Relaxed structures from a DFT study of the As vacancy at the As core of the Lomer edge dislocation in GaAs (F-43m)

They can include metastable forms and reference structures, such as a clean host or a free molecule. Learned potentials proposed many of the starting structures, and made any amorphous part.

The defect in the dipole's cell (As279Ga280, charge -1), relaxed in r2SCAN:
559
Lattice="19.9079 -20.1493 -2.0116 19.9108 20.1493 1.9971 0 0 16.0337" pbc="T T T"
Ga 33.194 -0.646 -0.077
Ga 19.992 -17.996 -0.019
As 22.079 -16.556 -0.015
As 18.139 -16.482 -0.026
Ga 24.445 -12.272 -0.015
Ga 16.55 -12.157 -0.003
Ga 20.453 -12.245 -0.012
Ga 12.636 -12.002 0.008
As 26.52 -10.867 -0.017
As 18.534 -10.763 -0.005
As 22.462 -10.806 -0.013
As 10.619 -10.696 0.008
As 14.64 -10.695 0.002
Ga 8.637 -6.687 0.003
Ga 12.598 -6.685 0.001
Ga 16.496 -6.574 -0.003
Ga 20.364 -6.481 -0.01
Ga 24.378 -6.462 -0.014
Ga 28.472 -6.349 -0.019
Ga 32.574 -6.337 -0.024
As 10.617 -5.37 0
As 6.732 -5.234 -0.001
As 14.502 -5.232 -0.002
As 18.35 -5.044 -0.007
As 22.31 -5.031 -0.011
As 26.348 -4.966 -0.011
As 34.681 -4.924 -0.012
As 30.52 -4.813 -0.013
Ga 9.402 -1.243 -0.003
Ga 11.836 -1.242 -0.002
Ga 5.563 -0.825 -0.003
Ga 15.674 -0.823 -0.007
Ga 1.553 -0.741 -0.006
Ga 19.684 -0.742 -0.006
Ga 23.722 -0.697 -0.003
Ga 37.323 -0.679 -0.024
Ga 27.826 -0.627 0
As 19.61 -19.392 1.987
Ga 18.32 -15.085 1.988
Ga 22.28 -15.134 1.991
As 20.351 -13.663 1.995
As 24.364 -13.726 1.99
As 16.479 -13.539 1.997
Ga 18.531 -9.368 1.998
Ga 22.46 -9.362 1.992
Ga 26.508 -9.374 1.987
Ga 30.527 -9.373 1.982
Ga 10.619 -9.349 2.007
Ga 14.627 -9.347 2.004
As 8.611 -8.031 2.007
As 12.625 -8.028 2.005
As 16.576 -7.943 2.002
As 20.468 -7.904 1.996
As 24.463 -7.921 1.991
As 28.514 -7.848 1.985
Ga 10.616 -4.036 2.004
Ga 6.848 -3.872 2.003
Ga 14.386 -3.871 2.002
Ga 18.153 -3.63 1.997
Ga 22.119 -3.599 1.993
Ga 26.215 -3.503 1.992
Ga 34.795 -3.431 1.993
Ga 30.503 -3.275 1.983
As 8.793 -2.518 2.002
As 12.44 -2.519 2.002
As 5.129 -2.218 2.002
As 16.104 -2.216 1.999
As 20.035 -2.149 1.998
As 24.036 -2.119 1.998
As 37.005 -2.098 1.98
As 28.175 -1.989 2.027
As 32.805 -1.903 2.004
Ga 8.2 1.914 1.998
Ga 13.048 1.915 1.995
Ga 4.083 2.103 1.998
Ga 17.171 2.105 1.994
Ga 21.184 2.152 1.994
Ga 25.127 2.207 2.008
Ga 36.005 2.264 1.985
As 10.623 3.119 1.994
As 6.263 3.476 1.996
As 14.986 3.477 1.993
As 19.088 3.592 1.994
As 23.064 3.64 1.996
As 34.219 3.832 2.007
As 26.835 3.868 2.026
Ga 8.61 7.737 1.993
Ga 12.635 7.739 1.991
Ga 16.705 7.882 1.991
Ga 20.698 7.906 1.994
Ga 24.604 7.987 2.004
Ga 28.524 8.127 2.013
As 10.621 9.266 1.99
As 14.629 9.289 1.989
As 18.685 9.351 1.992
As 22.619 9.386 1.997
As 26.52 9.441 2.004
Ga 24.651 13.572 1.997
Ga 16.749 13.717 1.993
Ga 20.776 13.674 1.992
As 18.83 15.129 1.988
As 22.796 15.104 1.994
As 30.687 4.007 2.127
Ga 28.829 2.527 2.186
Ga 32.371 2.217 2.341
Ga 33.115 0.037 3.671
Ga 34.374 5.278 3.939
Ga 19.98 -17.996 3.995
As 22.07 -16.557 3.996
As 18.113 -16.492 4
Ga 24.444 -12.272 3.995
Ga 16.546 -12.156 3.997
Ga 20.453 -12.245 4
Ga 12.635 -11.998 4.009
As 26.519 -10.867 3.991
As 18.533 -10.763 4.002
As 22.462 -10.806 3.997
As 10.619 -10.694 4.011
As 14.639 -10.693 4.01
Ga 8.635 -6.688 4.011
Ga 12.597 -6.686 4.01
Ga 16.495 -6.574 4.007
Ga 20.364 -6.48 4.001
Ga 24.376 -6.461 3.996
Ga 28.472 -6.337 3.986
Ga 32.563 -6.323 3.977
As 10.615 -5.371 4.009
As 6.731 -5.234 4.008
As 14.501 -5.233 4.008
As 18.348 -5.044 4.003
As 22.309 -5.029 4
As 26.343 -4.963 3.995
As 34.675 -4.919 3.971
As 30.515 -4.792 3.979
Ga 9.402 -1.247 4.007
Ga 11.834 -1.245 4.007
Ga 5.573 -0.826 4.006
Ga 15.662 -0.824 4.002
Ga 1.578 -0.74 4.003
Ga 19.657 -0.742 4.001
Ga 23.66 -0.702 4
Ga 37.387 -0.683 3.977
Ga 27.753 -0.489 4.007
As 7.766 0.53 4.004
As 13.472 0.531 4.001
As 3.709 0.699 4.003
As 17.53 0.699 4
As 21.538 0.748 4.001
As 25.521 0.806 4.004
As 35.567 0.876 3.968
As 29.512 1.115 4.041
Ga 10.623 4.647 3.999
Ga 6.419 4.92 4.002
Ga 14.827 4.921 3.998
Ga 18.877 5.016 3.998
Ga 22.846 5.053 4
Ga 26.687 5.258 4.006
Ga 30.567 5.509 3.968
As 8.592 6.23 3.998
As 12.652 6.231 3.996
As 16.789 6.425 3.996
As 20.809 6.482 3.998
As 24.68 6.608 4.006
As 28.546 6.775 4.002
As 32.545 6.816 4.008
Ga 14.635 10.785 3.993
Ga 18.68 10.801 3.996
Ga 22.615 10.782 4
Ga 26.525 10.792 4.005
As 16.671 12.249 3.994
As 20.676 12.25 3.997
As 24.574 12.2 4.001
As 12.627 12.309 3.991
Ga 22.989 16.519 3.998
Ga 19.013 16.563 3.99
As 21.106 18.003 3.997
As 32.771 -1.732 5.758
Ga 34.748 -3.353 5.899
Ga 30.518 -3.222 5.945
Ga 28.783 2.513 5.865
As 19.571 -19.397 5.997
Ga 18.316 -15.092 6.008
Ga 22.275 -15.135 6.002
As 20.346 -13.666 6.005
As 24.36 -13.728 5.999
As 16.495 -13.519 6.014
Ga 10.616 -9.352 6.016
Ga 18.529 -9.37 6.008
Ga 22.458 -9.362 6.002
Ga 26.507 -9.373 5.994
Ga 30.527 -9.371 5.988
Ga 14.626 -9.348 6.015
As 8.61 -8.033 6.015
As 12.622 -8.031 6.014
As 16.575 -7.944 6.012
As 20.466 -7.905 6.005
As 24.463 -7.921 6
As 28.513 -7.848 5.986
Ga 10.614 -4.039 6.014
Ga 6.847 -3.875 6.014
Ga 14.384 -3.873 6.013
Ga 18.151 -3.632 6.008
Ga 22.115 -3.6 6.007
Ga 26.207 -3.508 6.001
As 8.791 -2.52 6.012
As 12.438 -2.521 6.013
As 5.128 -2.22 6.01
As 16.102 -2.218 6.007
As 20.033 -2.15 6.005
As 24.032 -2.119 6.002
As 37.002 -2.089 5.973
As 28.164 -1.991 5.97
Ga 8.196 1.913 6.008
Ga 13.045 1.915 6.005
Ga 4.075 2.102 6.009
Ga 17.166 2.104 6.005
Ga 21.173 2.151 6.006
Ga 25.105 2.209 5.997
Ga 35.993 2.204 5.984
As 10.62 3.118 6.004
As 6.258 3.475 6.006
As 14.983 3.476 6.003
As 19.081 3.592 6.004
As 23.049 3.642 6.008
As 26.803 3.878 6.002
As 34.349 3.943 5.991
As 30.447 4.226 5.983
Ga 8.608 7.737 6.002
Ga 12.634 7.739 5.999
Ga 16.704 7.882 5.999
Ga 20.697 7.906 6.002
Ga 24.603 7.988 6.006
Ga 28.528 8.127 5.996
As 10.62 9.267 5.998
As 14.627 9.289 5.996
As 18.684 9.351 5.999
As 22.618 9.386 6.004
As 26.521 9.44 6.005
Ga 24.65 13.572 6.005
Ga 16.748 13.723 5.994
Ga 20.774 13.676 6
As 18.827 15.133 5.995
As 22.794 15.104 6.002
Ga 32.297 2.879 6.359
As 34.662 -4.878 7.919
As 30.524 -4.787 7.943
Ga 33.255 -0.629 7.911
Ga 19.961 -18.002 8.005
As 22.056 -16.561 8.005
As 18.083 -16.511 8.005
Ga 24.442 -12.273 8.003
Ga 20.449 -12.248 8.011
Ga 16.547 -12.149 8.025
Ga 12.626 -12.009 8.02
As 26.518 -10.868 7.998
As 18.533 -10.76 8.015
As 22.459 -10.808 8.006
As 10.616 -10.696 8.022
As 14.631 -10.699 8.018
Ga 8.636 -6.694 8.023
Ga 12.595 -6.692 8.021
Ga 16.492 -6.578 8.019
Ga 20.361 -6.483 8.012
Ga 24.376 -6.463 8.006
Ga 28.476 -6.337 7.981
Ga 32.572 -6.318 7.971
As 10.615 -5.375 8.019
As 6.732 -5.239 8.019
As 14.499 -5.237 8.018
As 18.346 -5.047 8.013
As 22.307 -5.033 8.01
As 26.345 -4.967 8.001
Ga 9.401 -1.244 8.015
Ga 11.835 -1.242 8.015
Ga 5.562 -0.826 8.013
Ga 15.673 -0.823 8.01
Ga 1.552 -0.742 8.009
Ga 19.683 -0.743 8.008
Ga 23.718 -0.698 8.004
Ga 37.335 -0.686 7.986
Ga 27.808 -0.63 7.998
As 7.758 0.53 8.012
As 13.477 0.531 8.009
As 3.69 0.696 8.012
As 17.545 0.697 8.008
As 21.573 0.747 8.008
As 25.609 0.819 8.006
As 35.442 0.833 7.984
As 29.247 1.353 8.012
Ga 10.621 4.647 8.008
Ga 6.416 4.919 8.011
Ga 14.826 4.921 8.007
Ga 18.875 5.016 8.007
Ga 22.841 5.054 8.01
Ga 26.688 5.261 7.996
Ga 34.393 5.31 8.026
Ga 30.518 5.539 8.008
As 8.59 6.229 8.007
As 12.651 6.231 8.004
As 16.788 6.425 8.004
As 20.806 6.483 8.008
As 24.676 6.607 8.008
As 28.515 6.81 8.015
As 32.529 6.807 8.006
Ga 14.633 10.787 7.996
Ga 18.679 10.801 8.001
Ga 22.615 10.781 8.008
Ga 26.525 10.79 8.01
As 16.67 12.25 7.992
As 20.676 12.249 8.004
As 24.575 12.198 8.009
As 12.626 12.313 7.99
Ga 22.988 16.515 8.009
Ga 19.01 16.564 8
As 21.105 18.002 8.002
As 31.725 1.297 8.074
As 32.827 -2 9.948
As 19.566 -19.403 10.008
Ga 18.3 -15.101 10.014
Ga 22.27 -15.137 10.009
As 20.336 -13.673 10.011
As 24.357 -13.729 10.006
As 16.478 -13.531 10.025
Ga 10.616 -9.363 10.034
Ga 14.618 -9.361 10.031
Ga 18.526 -9.372 10.023
Ga 22.459 -9.362 10.01
Ga 26.509 -9.374 9.999
Ga 30.53 -9.372 9.992
As 8.613 -8.039 10.028
As 12.62 -8.037 10.027
As 16.568 -7.952 10.023
As 20.465 -7.908 10.016
As 24.463 -7.923 10.008
As 28.517 -7.848 9.987
Ga 10.617 -4.037 10.021
Ga 6.849 -3.873 10.021
Ga 14.386 -3.871 10.02
Ga 18.157 -3.63 10.015
Ga 22.126 -3.597 10.012
Ga 26.216 -3.515 10.007
Ga 34.824 -3.499 9.971
Ga 30.518 -3.346 9.977
As 8.793 -2.519 10.019
As 12.44 -2.519 10.019
As 5.128 -2.22 10.018
As 16.107 -2.217 10.015
As 20.042 -2.149 10.013
As 24.05 -2.116 10.011
As 36.999 -2.108 9.989
As 28.214 -2.019 10.009
Ga 8.191 1.913 10.016
Ga 13.048 1.914 10.013
Ga 4.065 2.1 10.017
Ga 17.174 2.103 10.012
Ga 21.184 2.147 10.013
Ga 25.122 2.198 10.013
Ga 35.933 2.201 10.001
Ga 28.786 2.67 10.033
As 10.62 3.117 10.012
As 6.251 3.474 10.014
As 14.988 3.475 10.011
As 19.09 3.59 10.012
As 23.061 3.637 10.015
As 26.765 3.923 10.026
As 34.285 3.922 10.019
As 30.517 4.272 10.038
Ga 8.608 7.737 10.009
Ga 12.634 7.74 10.006
Ga 16.703 7.882 10.007
Ga 20.696 7.906 10.011
Ga 24.603 7.985 10.014
Ga 28.517 8.14 10.028
As 10.62 9.267 10.003
As 14.628 9.29 10.001
As 18.684 9.351 10.005
As 22.618 9.385 10.012
As 26.512 9.447 10.02
Ga 24.655 13.562 10.019
Ga 16.734 13.742 9.973
Ga 20.775 13.673 10.009
As 18.829 15.132 10.001
As 22.798 15.097 10.013
Ga 32.252 2.682 10.071
Ga 19.962 -18 12.013
As 22.059 -16.561 12.012
As 18.083 -16.514 12.014
Ga 24.445 -12.272 12.008
Ga 16.538 -12.168 12.041
Ga 20.451 -12.245 12.011
As 26.521 -10.866 12.005
As 18.526 -10.771 12.025
As 22.46 -10.807 12.011
As 10.62 -10.704 12.043
As 14.629 -10.708 12.038
Ga 8.638 -6.69 12.029
Ga 12.597 -6.688 12.027
Ga 16.495 -6.575 12.023
Ga 20.365 -6.479 12.018
Ga 24.378 -6.463 12.012
Ga 28.47 -6.362 11.998
Ga 32.581 -6.357 11.991
As 10.617 -5.371 12.025
As 6.734 -5.236 12.025
As 14.501 -5.234 12.024
As 18.35 -5.045 12.019
As 22.313 -5.028 12.016
As 26.352 -4.969 12.011
As 34.696 -4.959 11.979
As 30.524 -4.84 11.985
Ga 9.402 -1.243 12.022
Ga 11.836 -1.242 12.023
Ga 5.561 -0.826 12.022
Ga 15.676 -0.823 12.018
Ga 1.55 -0.743 12.019
Ga 19.687 -0.743 12.018
Ga 23.724 -0.7 12.018
Ga 37.33 -0.697 11.999
Ga 27.815 -0.624 12.017
Ga 33.238 -0.618 11.965
As 7.758 0.53 12.021
As 13.48 0.531 12.018
As 3.688 0.696 12.021
As 17.549 0.697 12.016
As 21.579 0.746 12.017
As 25.616 0.815 12.021
As 35.438 0.82 12.003
As 29.282 1.338 12.043
Ga 10.621 4.647 12.015
Ga 6.414 4.919 12.018
Ga 14.828 4.921 12.014
Ga 18.878 5.016 12.015
Ga 22.846 5.051 12.021
Ga 26.681 5.285 12.038
Ga 34.375 5.289 12.033
As 8.589 6.229 12.014
As 12.653 6.231 12.012
As 16.79 6.426 12.012
As 20.808 6.482 12.016
As 24.669 6.618 12.027
As 28.52 6.816 12.043
As 32.537 6.818 12.032
Ga 14.637 10.787 12
Ga 18.677 10.807 12.001
Ga 22.619 10.776 12.019
Ga 26.534 10.773 12.041
As 20.68 12.247 12.013
As 24.584 12.187 12.026
As 12.63 12.312 11.988
As 16.668 12.26 11.983
Ga 22.989 16.517 12.014
Ga 19.016 16.561 12.007
As 21.105 18 12.011
Ga 12.625 -12.023 12.057
As 31.765 1.334 12.062
Ga 30.528 5.556 12.059
As 19.572 -19.4 14.015
Ga 18.323 -15.083 14.007
Ga 22.28 -15.133 14.013
As 20.352 -13.662 14.013
As 24.365 -13.726 14.013
As 16.47 -13.553 14.041
Ga 10.619 -9.351 14.04
Ga 18.53 -9.37 14.024
Ga 22.459 -9.363 14.016
Ga 26.508 -9.376 14.012
Ga 30.529 -9.376 14.006
Ga 14.626 -9.349 14.033
As 8.612 -8.032 14.034
As 12.624 -8.03 14.032
As 16.576 -7.945 14.027
As 20.468 -7.906 14.02
As 24.464 -7.923 14.015
As 28.515 -7.853 14.009
Ga 10.618 -4.036 14.029
Ga 6.85 -3.872 14.028
Ga 14.387 -3.87 14.027
Ga 18.157 -3.63 14.023
Ga 22.127 -3.596 14.021
Ga 26.218 -3.516 14.018
Ga 34.833 -3.512 13.989
Ga 30.517 -3.356 13.994
As 8.794 -2.518 14.027
As 12.441 -2.518 14.027
As 5.129 -2.219 14.026
As 16.108 -2.217 14.023
As 20.042 -2.15 14.022
As 24.052 -2.117 14.023
As 36.999 -2.109 14.005
As 28.217 -2.023 14.017
As 32.827 -2.036 13.953
Ga 8.192 1.913 14.024
Ga 13.049 1.915 14.021
Ga 4.067 2.101 14.025
Ga 17.175 2.103 14.02
Ga 21.187 2.148 14.022
Ga 25.128 2.196 14.034
Ga 35.931 2.192 14.027
As 10.621 3.118 14.02
As 6.253 3.474 14.022
As 14.989 3.476 14.019
As 19.091 3.59 14.02
As 23.066 3.636 14.024
As 26.779 3.912 14.041
As 34.285 3.914 14.033
Ga 8.61 7.739 14.016
Ga 12.636 7.742 14.014
Ga 16.706 7.884 14.014
Ga 20.697 7.91 14.018
Ga 24.609 7.983 14.04
As 10.622 9.269 14.011
As 14.63 9.293 14.009
As 18.682 9.358 14.011
As 22.623 9.383 14.026
Ga 24.653 13.569 14.023
Ga 16.763 13.698 14.002
Ga 20.778 13.674 14.016
As 18.831 15.128 14.011
As 22.798 15.102 14.019
Ga 28.803 2.654 14.076
Ga 32.26 2.664 14.086
As 30.531 4.259 14.07
Ga 28.546 8.094 14.086
As 26.538 9.419 14.051
As 7.76 0.53 16.029
As 13.479 0.531 16.026
As 3.693 0.697 16.029
As 17.547 0.697 16.025
As 21.576 0.746 16.026
As 25.616 0.812 16.034
As 35.432 0.827 16.029
Ga 10.624 4.648 16.022
Ga 6.419 4.921 16.025
Ga 14.829 4.923 16.022
Ga 18.88 5.017 16.023
Ga 22.85 5.053 16.029
As 8.593 6.231 16.021
As 12.654 6.233 16.019
As 16.792 6.427 16.02
As 20.812 6.484 16.022
As 24.692 6.6 16.041
Ga 14.639 10.782 16.017
Ga 18.68 10.8 16.021
Ga 22.616 10.781 16.027
Ga 26.525 10.791 16.036
As 16.673 12.248 16.018
As 20.677 12.249 16.021
As 24.575 12.199 16.028
As 12.631 12.304 16.017
Ga 22.99 16.518 16.023
Ga 19.016 16.561 16.017
As 21.105 18 16.02
As 29.288 1.327 16.081
As 31.769 1.321 16.086
Ga 34.366 5.247 16.067
Ga 26.707 5.254 16.07
As 28.591 6.731 16.091
As 32.535 6.783 16.058
Ga 30.596 5.407 16.177
